orthorhombic PbAu2SiS4 (I222) by GGA-PBEsol (remark: doubtful: it relaxed to a cell whose proportions differ from the given one's by over 8%) => effective mass of electrons 0.37 m_e
rhombohedral PbSi8C (R3m) by DFT-LDA => E_form 0.36 eV/atom
tetragonal UNiC2 (P4/nmm) by MACE-MPA-0 (machine-learned potential) => E_form -0.19 eV/atom
Zn6STe5 (C2/m) by GGA-PBEsol => E_form -0.20 eV/atom
trigonal BaIrPtO6 (P312), (0001) plane strained biaxially by +0.5% by r²SCAN+rVV10 (remark: doubtful: the gap is so narrow that the bands may be crossed or inverted) => computed bandgap energy 0.13 eV
rhombohedral Y4Ag2ZnGa (R-3m) by GGA-PBEsol (remark: without LO-TO splitting) => highest phonon wavenumber at q = 0 (without LO–TO splitting) 152 cm-1
BeCdHgS3 (P3m1) by HSE06 hybrid DFT => computed bandgap energy 1.87 eV
BaIn2O4 (P21/m) by revTPSS => effective mass of electrons 0.32 m_e
tetragonal NbW2O6 (P4_2/mnm) by r²SCAN+rVV10 => D(E) averaged from about 0.4 eV below to about 0.4 eV above EF 0.422 states/eV per atom
AgInTeSe (P1), P1 order with 58% unlike pairs by MACE-MPA-0 (machine-learned potential) => vt (polycrystal) 1.465 km/s, θD from elastic constants 154.5 K
trigonal Ni2Cu4Al9 (P-3m1), pressurized to 15 GPa by r2SCAN meta-GGA => volumetric strain -9.151 %
tetragonal WPt5 (P4/mmm), in the unit cell of CrPt5 by r2SCAN meta-GGA => C44 108.8 GPa, Hill-averaged Poisson ratio 0.361, polycrystalline longitudinal sound velocity 4.531 km/s, vt (polycrystal) 2.112 km/s, θD from elastic constants 286.8 K
rhombohedral InBAs2 (R3m) by RPA@r²SCAN => E_form 0.15 eV/atom
orthorhombic Pt3Te2 (Cmcm) by PET-OMat-S (machine-learned potential) => frequency of the lowest Γ-point optical mode (negative values denote imaginary frequencies) -36.92 cm-1
rhombohedral CaLa2HfO6 (R-3) by HSE06+BSE (remark: doubtful) => binding energy of the first direct exciton 0.720 eV, first bright exciton energy EX 5.432 eV, absorption edge at α = 10 μm⁻¹ 5.326 eV, reflectivity at 589 nm 12.76 %, n at 589 nm 2.111
NpBr4 (I41/amd), +1.5% biaxial strain in the (100) plane by CHGNet 0.3.0 (machine-learned potential) => mean atomic volume 34.3 A^3/atom
Pb2Se3 (R-3c), +1% biaxial strain in the (0001) plane by TM => computed bandgap energy 0.00 eV
CoPt2Ni8 (C2/m), -1% biaxial strain in the (010) plane by PET-OMat-S (machine-learned potential) => total energy per atom referenced to zero strain 1.797 meV atom⁻¹, half-trace of the in-plane stress tensor (compression negative) -2.511 GPa
triclinic PdGaBr6 (P-1) by PBEsol+DMFT => maximum long-time d-shell magnetic moment in the paramagnetic phase 0.385 μ_B, largest unscreened (instantaneous) d-shell local moment 1.003 μ_B
monoclinic Mn3FeSn2F12 (C2) by r2SCAN meta-GGA => highest spin magnetic moment among all atomic sites 4.395 μ_B
tetragonal Co5Al4 (I4/mmm), (001) plane strained biaxially by -1.5% by DFT-LDA => net spin moment 0.20 μ_B/atom
orthorhombic LaZnGa (Imma) by PET-OMat-S (machine-learned potential) => frequency of the lowest Γ-point optical mode (negative values denote imaginary frequencies) 71.72 cm-1
monoclinic Ca2Ag7AuP4 (Pm), (001) plane strained biaxially by +2.4%, remaining dimensions unchanged by r2SCAN meta-GGA => ⟨dNN⟩ 2.619 Å, shortest P nearest-neighbour distance 2.453 Å, largest P–ligand distance in the first coordination shell 2.734 Å
NiWS4 (P2/c) by HISS => mean atomic volume 16.0 A^3/atom
BeTl2TiTe4 (Fmm2) by r2SCAN meta-GGA => E_form -0.47 eV/atom
tetragonal Mg2AgAlTe4 (I-42m), (100) plane strained biaxially by -1.5%, remaining dimensions unchanged by r2SCAN meta-GGA => effective mass of electrons 0.18 m_e
monoclinic PuGe2 (C2/c), +2.25% strain along [001], no Poisson relaxation by r2SCAN meta-GGA => computed bandgap energy 0.00 eV
monoclinic Cu2MoO4 (C2/c) by GGA-PBEsol (remark: doubtful) => hole conductivity effective mass (directional harmonic mean) 2.226 m_e
tetragonal AgAlZrSe4 (I-4) by HSE06 hybrid DFT => E_form -0.95 eV/atom
hexagonal TiCo3B2 (P6/mmm) by vdW-DF2 => net spin moment 0.00 μ_B/atom
Zn3SnSi2O8 (C2/m) by HSE06 hybrid DFT => mean first-shell distance at the Zn site 2.161 Å
monoclinic C4Se6 (P2_1/c) by HSE06+D3(BJ) => absorption edge at α = 10 μm⁻¹ 2.125 eV, reflectivity at 589 nm 31.75 %, n at 589 nm 3.528, optical extinction coefficient at a wavelength of 589 nm 0.419, n at 193 nm 2.118, optical extinction coefficient at a wavelength of 193 nm 0.991